Computed values

Within GGA-PBE, TiSiO4 (100) in Cmmm, no. 65 (film 9.5 angstroms in thickness) is found to have a conduction band minimum below the vacuum level of 6.80 eV.

Within GGA-PBE, the (11-20) surface of Zn5SSe4 in R3m (8.0 Å film) is found to have an ionisation energy of 5.79 eV.

Within r²SCAN, a sheet of CdI2 (under +1% of biaxial strain in its plane) is found to have a conduction band minimum below the vacuum level of 3.75 eV.

Within GGA-PBEsol, Pb2SSe (100) in P4/nmm, no. 129 (film 4.3 angstroms in thickness) is found to have a surface energy γ of 0.25 J/m².